Computed values

PBEsol+U+D3(BJ)-ATM gives LiCaUF8 (space group I-4) a largest local spin magnetic moment μ_spin of 0.863 μ_B. GGA-PBEsol gives CsPbInCl6 (space group P312) a theoretical energy gap of 3.30 eV. HSE06 predicts that Co3Pt4Cu(110) (space group P4/mmm) (film thickness 3.8 Å) (remark: doubtful: the cells may be in different spin or electronic states, so their differences needn't come from the stated change) has an electronic DOS in a window of about ±0.2 eV centered on the Fermi energy of 0.327 states/eV per atom, a near-EF spin polarization of -41.49 % and a largest local spin magnetic moment μ_spin of 2.619 μ_B. r²SCAN predicts that TiV2Si6(001) (space group C222) (film thickness 6.4 Å) has a WF of 4.10 eV.